When BaCo2O4 [Ama2] is calculated with r2SCAN meta-GGA, the volume is 15.3 Å³ per atom.
When cubic Ba2ScVO6 [Fm-3m, no. 225] is calculated with G0W0 with the Bethe-Salpeter equation (from r2SCAN), the computed optical gap by G0W0 and the Bethe-Salpeter equation is 2.11 eV, the energy of the lowest direct exciton by G0W0 and the Bethe-Salpeter equation is 2.17 eV and the computed binding energy of the exciton that the optical gap counts is 0.60 eV.
When trigonal BaV2ReO8 [P-3m1, no. 164] is calculated with r2SCAN meta-GGA, the largest atomic moment is 1.16 μB, the magnetisation is 0.00 T and the lead of parallel spins over the best other order is -60 meV per magnetic atom.
We ran r2SCAN meta-GGA on orthorhombic KSnI3 (potassium tin iodide) [Pnma, no. 62] and found that its magnetic moment is 0.00 μB per atom.
Measurements on ZnSiO3 (ilmenite, R-3) find a density of 5.253 g/cm³ (X-ray density, powder X-ray diffraction). We ran r2SCAN meta-GGA on clinopyroxene zinc metasilicate and found that its density is 4.23 g/cm³ and its cohesive energy is 5.40 eV/atom.
When monoclinic KFe2Te3 [P2_1/m, no. 11] is calculated with r2SCAN meta-GGA, the magnetic moment is 0.00 μB per atom.
We ran r2SCAN+rVV10 on orthorhombic BaZn2As2 and found that its density is 6.09 g/cm³, its energy above competing phases is -121 meV/atom and its cohesive energy is 3.19 eV/atom.
We ran r2SCAN+U on Sr2MnMoO6 [P21/c] and found that its lesser of the donor's d share of the valence edge and the acceptor's d share of the conduction edge is 53 %.
When trigonal Li6LuP3 [P-3m1, no. 164] is calculated with r2SCAN meta-GGA, the formation energy is -0.90 eV per atom.
We ran r2SCAN+rVV10 on rhombohedral Rb3(CO3)F [R-3c, no. 167] and found that its bulk modulus is 33 GPa.
When rhombohedral KGdS2 [R-3m, no. 166] is calculated with r2SCAN meta-GGA, the magnetic moment is 0.00 μB per atom.
When orthorhombic SnTaS3 [Pnma, no. 62] is calculated with r2SCAN+rVV10, the density is 6.09 g/cm³, the energy above competing phases is 61 meV/atom, the cohesive energy is 5.08 eV/atom and the states at Fermi level is 0.37 per eV per atom.